Calculated properties

LAK on r²SCAN geometries predicts that SiGe (F-43m) with Tl on 6.25% of the Si sites (1.5×10²¹ cm⁻³) (ordered alloy, periodic array of neutral dopants, at the undoped r2SCAN lattice, no spin-orbit coupling) (remark: not checked against measurements) has a penetration of the Fermi level into the valence band of the impurity-free host with as many holes in a uniform negative background of 0.440 eV.